Relaxed structures from a DFT study of N on S's site next to O on S's site in MoS2 (P63/mmc); 2H polytype, at the measured lattice

They can include metastable forms, forms that only their symmetry keeps from distorting, and reference structures, such as a clean host or a free molecule. Many lattices were held, and may come from another functional. Learned potentials proposed many of the starting structures, and made any amorphous part.

A supercell with the defect (24 Mo, 1 N, 1 O and 46 S atoms, charge -1), relaxed in r2SCAN:
72
Lattice="0 10.9777 0 9.507 -5.4889 0 -3.169 0 -12.324" pbc="T T T"
S 6.278 -1.822 -10.791
S 1.601 0.849 -10.791
S 4.733 0.849 -10.791
S -1.588 0.907 -10.793
S -0.004 3.651 -10.788
S 3.166 3.653 -10.793
S 6.336 3.651 -10.788
S -1.586 6.396 -10.792
S 1.623 6.442 -10.793
S 4.71 6.442 -10.792
S 0.054 9.156 -10.792
N 3.167 -1.834 -10.39
Mo 6.32 -3.658 -9.248
Mo 1.724 -1.006 -9.249
Mo 4.608 -1.005 -9.248
Mo -0.001 1.806 -9.241
Mo 3.166 1.81 -9.248
Mo 6.332 1.806 -9.24
Mo -1.601 4.572 -9.24
Mo 1.592 4.579 -9.241
Mo 4.739 4.579 -9.24
Mo 0.012 7.32 -9.248
Mo 3.165 7.48 -9.249
Mo -1.574 10.06 -9.24
O 3.167 -1.835 -8.006
S 6.276 -1.831 -7.7
S -1.594 0.911 -7.692
S 1.608 0.851 -7.702
S 4.724 0.851 -7.702
S 3.166 3.648 -7.693
S -0.002 3.651 -7.695
S 6.335 3.651 -7.694
S -1.58 6.4 -7.692
S 1.617 6.446 -7.701
S 4.715 6.446 -7.701
S 0.057 9.147 -7.7
S 6.338 -3.652 -4.638
S 1.592 -0.91 -4.635
S 4.75 -0.91 -4.637
S 7.925 -0.908 -4.638
S 0.003 1.836 -4.635
S 3.172 1.835 -4.635
S 6.339 1.835 -4.635
S 1.587 4.583 -4.635
S 4.755 4.582 -4.635
S 7.925 4.581 -4.635
S 0.005 7.327 -4.635
S 3.172 7.331 -4.634
Mo 7.924 -4.566 -3.081
Mo 3.174 -1.822 -3.075
Mo 6.34 -1.822 -3.086
Mo 1.587 0.921 -3.081
Mo 4.757 0.919 -3.08
Mo 7.926 0.92 -3.082
Mo 0.002 3.667 -3.081
Mo 3.172 3.666 -3.081
Mo 6.341 3.665 -3.082
Mo 1.59 6.412 -3.08
Mo 4.757 6.413 -3.08
Mo 0.005 9.156 -3.081
S 6.34 -3.647 -1.526
S 1.586 -0.907 -1.524
S 4.762 -0.91 -1.523
S 7.92 -0.91 -1.526
S 0 1.837 -1.527
S 3.172 1.835 -1.527
S 6.341 1.835 -1.527
S 1.586 4.58 -1.527
S 4.756 4.581 -1.527
S 7.924 4.581 -1.527
S 0.002 7.325 -1.527
S 3.173 7.325 -1.523

A supercell with the defect (24 Mo, 1 N, 1 O and 46 S atoms, charge -1), relaxed in HSE06:
72
Lattice="0 10.9777 0 9.507 -5.4889 0 -3.169 0 -12.324" pbc="T T T"
S 6.275 -1.821 -10.773
S 1.6 0.846 -10.774
S 4.731 0.846 -10.773
S -1.589 0.906 -10.778
S -0.005 3.651 -10.771
S 3.165 3.652 -10.778
S 6.335 3.65 -10.771
S -1.587 6.395 -10.777
S 1.624 6.442 -10.775
S 4.707 6.442 -10.775
S 0.056 9.156 -10.774
N 3.166 -1.836 -10.376
Mo 6.32 -3.659 -9.248
Mo 1.728 -1.009 -9.246
Mo 4.602 -1.008 -9.245
Mo -0.003 1.804 -9.241
Mo 3.165 1.811 -9.248
Mo 6.333 1.804 -9.241
Mo -1.603 4.574 -9.24
Mo 1.594 4.577 -9.241
Mo 4.736 4.577 -9.241
Mo 0.011 7.319 -9.248
Mo 3.165 7.485 -9.247
Mo -1.574 10.062 -9.24
O 3.166 -1.837 -8.016
S 6.275 -1.832 -7.717
S -1.595 0.91 -7.708
S 1.608 0.852 -7.718
S 4.723 0.852 -7.718
S 3.165 3.648 -7.709
S -0.003 3.65 -7.713
S 6.335 3.65 -7.712
S -1.58 6.4 -7.708
S 1.616 6.445 -7.717
S 4.715 6.445 -7.718
S 0.056 9.146 -7.717
S 6.339 -3.652 -4.621
S 1.592 -0.909 -4.618
S 4.752 -0.909 -4.621
S 7.926 -0.907 -4.622
S 0.003 1.837 -4.619
S 3.172 1.836 -4.619
S 6.34 1.836 -4.619
S 1.588 4.583 -4.619
S 4.756 4.583 -4.619
S 7.926 4.582 -4.619
S 0.005 7.327 -4.619
S 3.173 7.331 -4.618
Mo 7.924 -4.565 -3.082
Mo 3.174 -1.821 -3.076
Mo 6.341 -1.822 -3.085
Mo 1.588 0.922 -3.081
Mo 4.757 0.92 -3.081
Mo 7.927 0.921 -3.082
Mo 0.002 3.667 -3.082
Mo 3.173 3.666 -3.081
Mo 6.342 3.666 -3.082
Mo 1.59 6.412 -3.08
Mo 4.757 6.413 -3.081
Mo 0.005 9.156 -3.081
S 6.341 -3.647 -1.543
S 1.587 -0.907 -1.541
S 4.762 -0.909 -1.54
S 7.922 -0.909 -1.544
S 0.001 1.838 -1.543
S 3.173 1.836 -1.543
S 6.342 1.835 -1.544
S 1.587 4.581 -1.544
S 4.757 4.582 -1.544
S 7.925 4.582 -1.544
S 0.003 7.326 -1.544
S 3.174 7.326 -1.54

A supercell with the defect (24 Mo, 1 N, 1 O and 46 S atoms, charge -1), relaxed in PBEsol:
72
Lattice="0 10.9777 0 9.507 -5.4889 0 -3.169 0 -12.324" pbc="T T T"
S 6.28 -1.824 -10.787
S 1.597 0.847 -10.787
S 4.734 0.847 -10.787
S -1.589 0.902 -10.791
S -0.005 3.648 -10.786
S 6.334 3.647 -10.786
S 3.165 3.65 -10.791
S -1.588 6.392 -10.79
S 1.621 6.435 -10.789
S 4.709 6.435 -10.789
S 0.05 9.154 -10.788
N 3.166 -1.838 -10.387
Mo 6.32 -3.662 -9.25
Mo 3.164 7.477 -9.251
Mo 1.722 -1.01 -9.25
Mo 4.607 -1.009 -9.249
Mo -0.003 1.804 -9.242
Mo 3.164 1.809 -9.25
Mo 6.331 1.804 -9.241
Mo -1.601 4.568 -9.24
Mo 1.59 4.574 -9.241
Mo 4.739 4.574 -9.241
Mo 0.01 7.316 -9.25
Mo -1.577 10.056 -9.241
O 3.165 -1.839 -8.008
S 6.277 -1.834 -7.706
S 1.605 0.849 -7.709
S 4.725 0.85 -7.708
S -1.596 0.908 -7.696
S -0.003 3.647 -7.699
S 3.165 3.644 -7.698
S 6.334 3.647 -7.698
S -1.58 6.397 -7.696
S 1.616 6.439 -7.707
S 4.714 6.44 -7.707
S 0.053 9.144 -7.706
S 6.339 -3.649 -4.634
S 1.591 -0.905 -4.628
S 4.753 -0.905 -4.631
S 7.927 -0.904 -4.634
S 0.004 1.839 -4.631
S 3.172 1.839 -4.63
S 6.341 1.839 -4.632
S 1.589 4.587 -4.63
S 4.757 4.586 -4.631
S 7.927 4.584 -4.631
S 0.007 7.331 -4.631
S 3.173 7.333 -4.628
Mo 7.925 -4.562 -3.081
Mo 3.175 -1.818 -3.074
Mo 6.342 -1.819 -3.085
Mo 1.588 0.925 -3.079
Mo 4.758 0.923 -3.079
Mo 7.928 0.924 -3.082
Mo 0.003 3.67 -3.081
Mo 3.173 3.669 -3.08
Mo 6.342 3.669 -3.081
Mo 1.591 6.415 -3.078
Mo 4.758 6.416 -3.079
Mo 0.005 9.159 -3.079
S 6.342 -3.645 -1.53
S 1.587 -0.904 -1.526
S 4.763 -0.906 -1.527
S 7.923 -0.906 -1.531
S 0 1.841 -1.529
S 3.173 1.839 -1.529
S 6.343 1.838 -1.53
S 1.587 4.583 -1.529
S 4.758 4.584 -1.529
S 7.925 4.585 -1.53
S 0.003 7.328 -1.529
S 3.175 7.329 -1.524

A supercell with the defect (24 Mo, 1 N, 1 O and 46 S atoms, charge -1), relaxed in RPBE:
72
Lattice="0 10.9777 0 9.507 -5.4889 0 -3.169 0 -12.324" pbc="T T T"
S 6.28 -1.825 -10.803
S 1.599 0.848 -10.803
S 4.733 0.848 -10.803
S -1.588 0.903 -10.806
S -0.004 3.648 -10.802
S 6.335 3.648 -10.802
S 3.166 3.651 -10.806
S -1.587 6.392 -10.806
S 1.621 6.436 -10.805
S 4.711 6.436 -10.805
S 0.052 9.153 -10.804
N 3.166 -1.838 -10.402
Mo 6.321 -3.663 -9.249
Mo 1.718 -1.006 -9.248
Mo 4.613 -1.006 -9.247
Mo -0.001 1.804 -9.242
Mo 3.165 1.809 -9.249
Mo 6.331 1.804 -9.241
Mo -1.601 4.567 -9.24
Mo 1.59 4.575 -9.241
Mo 4.74 4.575 -9.241
Mo 0.01 7.316 -9.249
Mo 3.165 7.47 -9.249
Mo -1.576 10.055 -9.24
O 3.166 -1.839 -7.985
S 6.279 -1.834 -7.688
S -1.594 0.907 -7.68
S 1.605 0.851 -7.69
S 4.726 0.851 -7.69
S -0.003 3.648 -7.682
S 3.166 3.646 -7.681
S 6.335 3.648 -7.682
S -1.58 6.397 -7.68
S 1.615 6.439 -7.689
S 4.716 6.439 -7.689
S 0.053 9.144 -7.688
S 6.339 -3.649 -4.65
S 4.751 -0.906 -4.651
S 1.592 -0.907 -4.649
S 7.925 -0.905 -4.65
S 0.003 1.84 -4.648
S 3.172 1.838 -4.648
S 6.34 1.838 -4.648
S 1.587 4.586 -4.647
S 4.756 4.586 -4.648
S 7.925 4.584 -4.648
S 0.005 7.33 -4.648
S 3.173 7.335 -4.649
Mo 7.924 -4.562 -3.081
Mo 3.174 -1.818 -3.076
Mo 6.34 -1.819 -3.085
Mo 1.588 0.924 -3.081
Mo 4.757 0.922 -3.08
Mo 7.927 0.924 -3.081
Mo 0.002 3.67 -3.081
Mo 3.172 3.669 -3.081
Mo 6.341 3.669 -3.082
Mo 1.59 6.416 -3.08
Mo 4.757 6.417 -3.08
Mo 0.005 9.159 -3.081
S 6.341 -3.643 -1.512
S 1.587 -0.904 -1.512
S 4.762 -0.907 -1.51
S 7.92 -0.907 -1.512
S 0.001 1.84 -1.514
S 3.172 1.838 -1.514
S 6.341 1.838 -1.514
S 1.587 4.584 -1.514
S 4.756 4.584 -1.514
S 7.925 4.584 -1.514
S 0.003 7.328 -1.514
S 3.174 7.329 -1.51
